DFT results

r2SCAN+SOC gives TaV2Au2 [I4/mmm, No. 139] an orbital moments (spins along [1 −1 0], V) of -0.067 μB and an orbital moments (spins along [1 −1 0], Au) of 0.007 μB. r2SCAN+SOC gives C14 FeBe2 an orbital moments (spins along c, Fe) of 0.054 μB and an orbital moments (spins along a, Fe) of 0.055 μB. r2SCAN+SOC gives InGeIrO6 [P-31c, No. 163] an orbital moments (spins along c, O) of 0.011 μB and an orbital moments (spins along [1 −1 0], O) of 0.014 μB. r2SCAN+SOC gives CrMn2Pt [P4/mmm] an orbital moments (spins along c, Mn) of 0.020 μB, an orbital moments (spins along c, Pt) of 0.057 μB, an orbital moments (spins along a, Mn) of 0.020 μB and an orbital moments (spins along a, Pt) of 0.034 μB. r2SCAN+SOC gives Y2Fe2Al [Immm] an orbital moments (spins along c, Y) of -0.006 μB, an orbital moments (spins along c, Fe) of 0.051 μB, an orbital moments (spins along c, Al) of -0.004 μB, an orbital moments (spins along a, Fe) of 0.050 μB and an orbital moments (spins along a, Al) of -0.002 μB. r2SCAN+SOC predicts that Y2CoNi3P4 [P-4m2, No. 115] has an orbital moments (spins along c, Y) of -0.004 μB, an orbital moments (spins along a, Y) of -0.003 μB and an orbital moments (spins along a, Co) of 0.036 μB. r2SCAN+SOC gives pyrochlore Cd2Ru2O7 an orbital moments (spins along c, Ru) of -0.008 μB and an orbital moments (spins along [110], Ru) of -0.007 μB. r2SCAN+SOC predicts that Y2MnO2Se2 [C2/m, No. 12] has an orbital moments (spins along [1 −0.07 0.64], Mn) of 0.011 μB and an orbital moments (spins along [0.11 0 1], Mn) of 0.005 μB. r2SCAN+SOC gives Fe8Al2Si [C2/m, No. 12] an orbital moments (spins along [0.42 0 1], Si) of -0.003 μB and an orbital moments (spins along b, Si) of -0.003 μB. r2SCAN+SOC gives MnCu4Zn [C2/m, No. 12] an orbital moments (spins along b, Mn) of 0.011 μB and an orbital moments (spins along [1 0 −0.03], Mn) of 0.010 μB. r2SCAN+SOC predicts that MnIr3 [I4/mmm, No. 139] has an orbital moments (spins along [110], Mn) of 0.072 μB. r2SCAN+SOC gives V2Co2Au [P4/mbm, No. 127] an orbital moments (spins along c, V) of 0.002 μB, an orbital moments (spins along c, Co) of 0.035 μB, an orbital moments (spins along [110], V) of -0.001 μB and an orbital moments (spins along [110], Co) of 0.035 μB. r2SCAN+SOC gives Ti3Co [Cmcm, No. 63] an orbital moments (spins along c, Co) of 0.025 μB and an orbital moments (spins along a, Co) of 0.016 μB. r2SCAN+SOC predicts that YFe2GaC [Cmcm, No. 63] has an orbital moments (spins along b, Fe) of 0.067 μB, an orbital moments (spins along b, Ga) of -0.003 μB, an orbital moments (spins along a, Fe) of 0.039 μB and an orbital moments (spins along a, Ga) of -0.001 μB. r2SCAN+SOC gives MnCo3Ga2 [P-3m1, No. 164] an orbital moments (spins along c, Mn) of 0.015 μB and an orbital moments (spins along a, Mn) of 0.018 μB. r2SCAN+SOC gives YFe2GeSi [I4mm, No. 107] an orbital moments (spins along c, Fe) of 0.067 μB, an orbital moments (spins along c, Si) of -0.002 μB, an orbital moments (spins along a, Fe) of 0.066 μB and an orbital moments (spins along a, Si) of -0.001 μB.